Simulation summary

r2SCAN meta-GGA run on Ge10Si5C (P1), V_Ge^× (site 4 of 10), 32-site supercell, all Δμ = 0 relative to the elemental phases finished: formation enthalpy = 2.20 eV
r2SCAN+rVV10 run on La3CuO6 (Cmc21), La_i^×, 40-site supercell, all Δμ = 0 relative to the elemental phases (remark: doubtful: it includes the strain energy of another functional's geometry) finished: formation enthalpy = -5.99 eV
HSE06 hybrid DFT run on HfNi4Au (F-43m), V_Ni^×, 24-site supercell, all Δμ = 0 relative to the elemental phases (remark: doubtful: it includes the strain energy of another functional's geometry) finished: formation enthalpy = 1.42 eV
DFT (PBEsol) run on Ba2Fe2OSe2F2 (I4/mmm), neutral Fe interstitial, 36-atom cell, from the pure elements finished: formation enthalpy = 3.99 eV